Na4TiO4 in P-1 by r2SCAN -> electronic contribution to the dielectric constant 2.69, ionic dielectric constant 3.58, refractive index n 1.64, linear birefringence 0.023, sub-gap reflectivity R 0.059, electronic polarizability αe 10.8 Å³ per formula unit
monoclinic Ru₂SbAs₃ in Pm, hole carriers by HSE06+SOC -> peak τ-scaled power factor σS²/τ at 300 K under the constraint abs(S) ≥ 100 μV K⁻¹ 12 ×10¹⁰ W/(m K² s)
monoclinic Mg₃Nb₂O₈ in C2/m, n-type carriers by r²SCAN+SOC -> Seebeck coefficient at 600 K and a carrier concentration of 1e+18 cm⁻³ -805 μV K⁻¹, Seebeck coefficient at 600 K and a carrier concentration of 1e+19 cm⁻³ -607 μV K⁻¹, Seebeck coefficient at 600 K and a carrier concentration of 1e+20 cm⁻³ -409 μV K⁻¹, Seebeck coefficient at 600 K and a carrier concentration of 1e+21 cm⁻³ -218 μV K⁻¹
rhombohedral magnesium hexafluorogermanate in R3̄, hole carriers by HSE06+SOC (remark: The holes are so heavy that they may hop rather than move in bands, which the calculation assumes) -> Seebeck coefficient at 600 K and a carrier concentration of 1e+18 cm⁻³ 919 μV K⁻¹, Seebeck coefficient at 600 K and a carrier concentration of 1e+19 cm⁻³ 721 μV K⁻¹, Seebeck coefficient at 600 K and a carrier concentration of 1e+20 cm⁻³ 522 μV K⁻¹, Seebeck coefficient at 600 K and a carrier concentration of 1e+21 cm⁻³ 324 μV K⁻¹
orthorhombic BaV₆O₁₁ in Cmcm by r²SCAN+U -> Ba RMS displacement per axis at 0 K 0.034 Å, V RMS displacement per axis at 0 K 0.039 Å, O RMS displacement per axis at 0 K 0.054 Å
hexagonal scandium monotelluride in P6₃/mmc by r2SCAN -> u_rms,∥c(Sc, 298 K) 0.095 Å, u_rms of Sc perpendicular to c at 298 K 0.114 Å, u_rms,∥c(Te, 298 K) 0.096 Å, u_rms of Te perpendicular to c at 298 K 0.088 Å
AgCuCdSiTe4 in I-4 by r2SCAN -> Si rms displacement ⟨u²⟩^(1/2) per Cartesian component at 0 K 5.1 pm, Si rms displacement ⟨u²⟩^(1/2) per Cartesian component at 300 K 10.6 pm, Cu rms displacement ⟨u²⟩^(1/2) per Cartesian component at 0 K 5.3 pm, Cu rms displacement ⟨u²⟩^(1/2) per Cartesian component at 300 K 14.3 pm, Ag rms displacement ⟨u²⟩^(1/2) per Cartesian component at 0 K 5.2 pm, Ag rms displacement ⟨u²⟩^(1/2) per Cartesian component at 300 K 16.5 pm
monoclinic Zn₂TeS in Cm, hole carriers by HSE06+SOC -> maximum power factor divided by relaxation time at 300 K 13 ×10¹⁰ W/(m K² s), maximum power factor divided by relaxation time at 600 K 27 ×10¹⁰ W/(m K² s), maximum power factor divided by relaxation time at 900 K 37 ×10¹⁰ W/(m K² s)
TaRuAs in F-43m by HSE06+SOC -> ni at 900 K 4.3e+16 cm^-3
orthorhombic BaB₄S₇ in Pmn2₁, at 300 K by r2SCAN -> median phonon mean free path for heat conduction 100 nm, median group velocity vg of the heat carriers 3.0 km/s, median τph (heat carriers) 23 ps
MgZn3Se4 in P-43m, Se 3d5/2 core level by HSE06 -> binding energy below the valence band edge 52.31 eV
rhombohedral Ba₃Pt₂O₉ in R3̄c, at 600 K by r2SCAN (remark: metallic, and in good metals electrons carry most of the heat; the lattice part leaves out scattering by electrons, so may be too high) -> lattice thermal conductivity 1.2 W/(m K), isotopically pure κph 1.2 W/(m K), polycrystalline lattice thermal conductivity (100 nm grain size) 1.0 W/(m K), lattice heat diffusivity 0.43 mm²/s, constant-volume heat capacity 2.71 MJ/(m³ K), heat-capacity-weighted anharmonic linewidth (% of frequency) 4.5
orthorhombic ZnMnInS₄ in Imma, at 300 K by r2SCAN -> median phonon mean free path for heat conduction 85 nm, median group velocity vg of the heat carriers 3.0 km/s, median τph (heat carriers) 27 ps
monoclinic WO₂F in C2/c by r²SCAN+U (remark: without LO-TO splitting) -> highest optical phonon frequency at Γ 934 cm⁻¹
rhombohedral MgCoFe₄O₈ in R3m, at 600 K by r²SCAN+U -> 50% quantile of the κL-weighted phonon frequency distribution 73 cm⁻¹, 90% quantile of the κL-weighted phonon frequency distribution 175 cm⁻¹
monoclinic Hg₃TeSe₂ in Cc by r²SCAN+SOC (remark: The undoped crystal's own electrons and holes change the coefficient by 10 μV/K or more up to 10¹⁹ per cm³ at 300 K, up to 10²⁰ at 600 K and up to 10²⁰ at 900 K, and the second set's often at heavier doping and lower temperature too. Those values, of which some even have their sign reversed, hang on the gap, and on giving electrons and holes the same relaxation time. r2SCAN can close a real gap. HSE06 gives these bands a gap of 0.01 eV) -> intrinsic Seebeck coefficient along the direction of highest electrical conductivity at 300 K -42 μV K⁻¹, intrinsic Seebeck coefficient along the direction of highest electrical conductivity at 600 K -40 μV K⁻¹, intrinsic Seebeck coefficient along the direction of highest electrical conductivity at 900 K -35 μV K⁻¹, intrinsic S at T = 300 K along the principal axis with the second-largest σ -59 μV K⁻¹, intrinsic S at T = 600 K along the principal axis with the second-largest σ -53 μV K⁻¹, intrinsic S at T = 900 K along the principal axis with the second-largest σ -46 μV K⁻¹
monoclinic SiPN₃ in P2₁ by r2SCAN (remark: signs depend on the cell's orientation) -> frequency-doubling coefficient d23 -2.20 pm/V, frequency-doubling coefficient d22 1.99 pm/V, frequency-doubling coefficient d16 -1.27 pm/V, frequency-doubling coefficient d14 -0.02 pm/V
orthorhombic Mg₂ScO₂(BO₃) in Pbam, hole carriers by r²SCAN+SOC -> maximum power factor divided by relaxation time at 300 K 10 ×10¹⁰ W/(m K² s), maximum power factor divided by relaxation time at 600 K 17 ×10¹⁰ W/(m K² s), maximum power factor divided by relaxation time at 900 K 22 ×10¹⁰ W/(m K² s)
tetragonal Ta₄Fe₄Si₇ in I4/mmm by r2SCAN -> u_rms,∥c(Ta, 298 K) 0.054 Å, u_rms of Ta perpendicular to c at 298 K 0.056 Å, u_rms,∥c(Fe, 298 K) 0.054 Å, u_rms of Fe perpendicular to c at 298 K 0.056 Å, u_rms,∥c(Si, 298 K) 0.071 Å, u_rms of Si perpendicular to c at 298 K 0.061 Å
defect chalcopyrite zinc selenogallate in I4̄, n-type carriers by r²SCAN+SOC -> Seebeck coefficient at 300 K and a carrier concentration of 1e+18 cm⁻³ -269 μV K⁻¹, Seebeck coefficient at 300 K and a carrier concentration of 1e+19 cm⁻³ -104 μV K⁻¹, Seebeck coefficient at 300 K and a carrier concentration of 1e+20 cm⁻³ -32 μV K⁻¹
Ge2ON2 in Cmc21 by r2SCAN -> F_vib(50 K) 86 meV/atom, F_vib(100 K) 85 meV/atom, F_vib(200 K) 78 meV/atom, F_vib(298 K) 64 meV/atom, F_vib(600 K) -9 meV/atom, F_vib(1000 K) -158 meV/atom
SrCaAs2 in P-62m, at 300 K by r²SCAN+rVV10 -> 50% quantile of the κL-weighted phonon frequency distribution 47 cm⁻¹, 90% quantile of the κL-weighted phonon frequency distribution 98 cm⁻¹
Ca2CrNbO6 in P21/c by r²SCAN+U (remark: without LO-TO splitting) -> highest optical phonon frequency at Γ 805 cm⁻¹
monoclinic La₂B₈O₁₅ in P2/c by r2SCAN -> closest B–O contact distance 1.41 Å, closest La–O contact distance 2.32 Å
orthorhombic barium metatantalate in Pmma by r2SCAN -> formation energy relative to the convex hull 24 meV/atom, cohesive energy 7.15 eV/atom, D_calc 7.78 g/cm^3, formation energy per atom including spin-orbit coupling -3.256 eV/atom; vs measured: BaTa2O6 (hexagonal, P6/mmm): density 7.65 g/cm³ (experimental density)
orthorhombic BaCuScTe₃ in Cmcm by r2SCAN -> slope of Eg(T) at T = 300 K 0.13 meV/K, ΔEg(ZPR) -26 meV, Eg(300 K) − Eg(static lattice) 15 meV, band gap shift ΔEg at 300 K relative to 0 K 41 meV, mean optical dielectric constant 9.60
ScUS3 in Cmcm by r2SCAN -> root-mean-square displacement of scandium atoms along a at 298 K 0.083 Å, Sc rms displacement from equilibrium along b, ⟨u_b²⟩^(1/2), at 298 K 0.081 Å, u_rms,∥c(Sc, 298 K) 0.077 Å, root-mean-square displacement of uranium atoms along a at 298 K 0.068 Å, U rms displacement from equilibrium along b, ⟨u_b²⟩^(1/2), at 298 K 0.082 Å, u_rms,∥c(U, 298 K) 0.095 Å
monoclinic Si₂Te₃S in Cm, n-type carriers by r²SCAN+SOC (remark: The undoped crystal's own electrons and holes change the coefficient by 10 μV/K or more up to 10¹⁸ per cm³ at 900 K, and the second set's often at heavier doping and lower temperature too. Those values hang on the gap, and on giving electrons and holes the same relaxation time. r2SCAN usually makes a gap too narrow. HSE06 gives these bands a gap of 1.38 eV) -> Seebeck coefficient at 300 K and a carrier concentration of 1e+18 cm⁻³ -419 μV K⁻¹, Seebeck coefficient at 300 K and a carrier concentration of 1e+19 cm⁻³ -227 μV K⁻¹, Seebeck coefficient at 300 K and a carrier concentration of 1e+20 cm⁻³ -77 μV K⁻¹
Ca7NiIr2O12 in R32, at 300 K by r²SCAN+U -> lattice thermal conductivity along the a axis within a single 100 nm grain 1.5 W/(m K), lattice thermal conductivity along the b axis within a single 100 nm grain 1.5 W/(m K), lattice contribution to the thermal conductivity along c within one grain of size 100 nm 2.2 W/(m K)
monoclinic LaBi₃Fe₄O₁₂ in Pm by r²SCAN+U -> upper bound on the polarization switching barrier 70.7 meV/atom, polar double-well depth (upper bound) 70.7 meV/atom, upper limit on the intrinsic ferroelectric switching field Esw 424 MV/cm, E_nonpolar − E_polar 70.7 meV/atom
monoclinic Na₂Cu₄S₃ in C2/m by r²SCAN+SOC (remark: The undoped crystal's own electrons and holes change the coefficient by 10 μV/K or more up to 10¹⁹ per cm³ at 300 K, up to 10²⁰ at 600 K and up to 10²⁰ at 900 K, and the second set's often at heavier doping and lower temperature too. Those values hang on the gap, and on giving electrons and holes the same relaxation time. r2SCAN usually makes a gap too narrow. HSE06 gives these bands a gap of 0.78 eV) -> undoped electrical conductivity over relaxation time along the third principal axis at 300 K 0.054 ×10¹⁸ per Ω m s, undoped electrical conductivity over relaxation time along the third principal axis at 600 K 0.39 ×10¹⁸ per Ω m s, undoped electrical conductivity over relaxation time along the third principal axis at 900 K 0.79 ×10¹⁸ per Ω m s
Sr2CuZn2P3 in P63/mmc by r2SCAN -> average on-site force constant of Sr 85 N/m, average on-site force constant of Cu 84 N/m, average on-site force constant of Zn 79 N/m, average on-site force constant of P 125 N/m